- Ta4Cu in #87: GGA-PBEsol volume 16.7 Å³ per atom
- NbNiSi3 in #65, +1.6% [001] uniaxial strain, lateral dimensions fixed: r2SCAN meta-GGA mean distance to the nearest neighbour 2.283 Å, shortest distance from Nb to its first shell of neighbours 2.730 Å, longest distance from Nb to its first shell of neighbours 3.343 Å
- C18H12Br4 in P-1: rVV10 shear modulus (Hill average) 3.80 GPa, Young's modulus (Hill average) 10.37 GPa, Poisson's ratio (Hill average) 0.364
- Cu3Ga3Se4Te2 in Cm: rVV10 energy of formation -0.21 eV per atom
- C26H10N4Se4 in #2, in the C26H10N4S4 lattice: r²SCAN+D3(BJ) (remark: doubtful) mean electron mass 1.19 electron masses
- InAl3N2P2 in #156: HSE06 hybrid DFT computed smallest direct gap 0.406 eV
- Ti3MoPb2 in #65: r²SCAN-L density of states within about 0.2 eV of the Fermi level 0.844 states/eV per atom
- Ti3MoCo2 in #164: MACE-MPA-0 (machine-learned potential) (remark: without LO-TO splitting) top optical phonon 264 cm⁻¹
- Zr4Pt4SiGe3 in Pm: AM05 density of states within about 0.4 eV of the Fermi level 0.297 states/eV per atom
- NiAlSn in F-43m, on the lattice of NiAlGe: rSCAN density of states within about 0.2 eV of the Fermi level 0.283 states/eV per atom, mean Fermi velocity 10.63 10⁵ m/s, largest spin moment on one atom 0.000 μB
- CoTeBr in P21/m: vdW-DF2 volume 25.4 Å³ per atom
- RbNCO in R3m: vdW-DF2 lowest optical phonon at the zone centre (negative if imaginary) 116.3 cm⁻¹
- ScAlPAs in #109: TM volume 18.3 Å³ per atom
- Zr3Co2PdAl3 in P-62m: PET-OMat-S (machine-learned potential) bulk modulus 134 GPa
- Zr2IrCo in #166: r2SCAN meta-GGA bulk modulus 170 GPa
- YOI in R-3m: r²SCAN+D3(BJ) volume 23.5 Å³ per atom